Simulation summary

- fcc Rh(100) capped with a thin melt-quenched TaN layer, surface cell of 116 Å², layer of 43 atoms/nm², ensemble average over 2 samples: DFT-r2SCAN (remark: not checked against measurements; a learned potential made the layer) k∥-conserving fraction of electron reflection 0.45, probability of electron reflection into another band 0.43
- beta-silicon nitride (P63/m, No. 176), substitutional B impurity at the Si site paired with an interstitial H atom, total magnetic moment 0 μB for q = 0 and 1 μB for q = -1, metastable configuration at q = -1: DFT-HSE06 (remark: it has rearranged away from the named sites; one charge is never the lowest (negative U); such values missed their lab check) Franck–Condon relaxation energy in charge state 0 after a vertical transition from charge state -1 1.46 eV
- HF-induced Si-Br cleavage in Si(SiH3)3-Br (halogen-etched Si cluster model, aqueous), no further explicit waters, etchant at 1 mol/L, direct path with no adduct: DLPNO-CCSD(T)/CBS//B3LYP-D4 plus ωB97M-V/SMD solvation (remark: this method missed its lab check) effective activation Gibbs energy at 25 °C (maximum rise above the lowest preceding minimum, reactants included) 164.4 kJ/mol, log10 of the Eyring rate constant per bond (s⁻¹) at 25 °C and 1 M etchant -16.0
- gaseous NbI3: PBE0-D3(BJ) d_min(Nb-I), central atom to ligand 2.614 Å, maximum centre–ligand Nb–I bond distance 2.630 Å, IAO atomic charge at the Nb centre 0.75 e, Q_Bader of the central Nb 1.39 e
- (32-51) twin in WC-type MoP: DFT-PBEsol (remark: not checked against measurements) grain boundary energy per unit area 1.921 J/m²
- Y substituting for Hf at the 180° domain wall on (010) in ferroelectric orthorhombic (Pca2_1) HfO2, with the tetragonal pattern kept and the polar layers in register, at -1% biaxial strain across the polar axis, charge -1, defect at (0, 0, 0) of the non-polar parent's cell, one defect per 53 Å² of wall: r2SCAN+rVV10 (remark: not checked against measurements; uncorrected for its images' field, which can attract the wall) abs(E_domain 1 − E_domain 2) of the defect 0.000 eV
- amorphous In-Ga-Zn oxide (In:Ga:Zn = 5:1:6), O atom (neighbours Ga at 1.91 Å (which has 3 O), Zn at 1.96 Å (4 O), Zn at 2.02 Å (4 O), Zn at 2.05 Å (4 O); 2.48 Å from the defect) at an O vacancy (charge 0; the missing O was bonded to 1 In, 1 Ga and 2 Zn; nearest metals Ga at 1.5 Å, In at 2.0 Å, Zn at 2.1 Å, Zn at 2.8 Å and Zn at 2.9 Å): DFT-r2SCAN (remark: such values missed their lab check; a learned potential made the glass) C_Q(¹⁷O) -1.00 MHz, asymmetry parameter of the nuclear quadrupole interaction 0.69
- Sr2Cu2O5 (Pbam, No. 55), crystal structure from r2SCAN, cell edges c, a, b in order of increasing length: LAK + Boltzmann transport with a constant mean free path (remark: not checked against measurements; it has a gap, or nearly one, in some functional, so may be no metal) transverse ordinary magnetoresistance Δρ/ρ0 (three-axis mean, B × mean free path = 100 T·nm) 1.5 %, transverse ordinary magnetoresistance Δρ/ρ0 (three-axis mean, B × mean free path = 1000 T·nm) 65 %, orbital Δρ∥/ρ0 averaged over three axes at Bℓ = 100 T·nm 0.41 %, orbital Δρ∥/ρ0 averaged over three axes at Bℓ = 1000 T·nm 8.9 %